Calculated properties

According to B3LYP-D4/C-PCM with no outer waters, [Pb(NH₃)₂(H₂O)₂]2+ in water (distorted seesaw, singlet) has a bond distance between Pb and the ammonia nitrogen of 2.467 Å, a shortest Pb–O_w bond distance of 2.602 Å and a maximum Pb–O(water) bond length of 2.608 Å.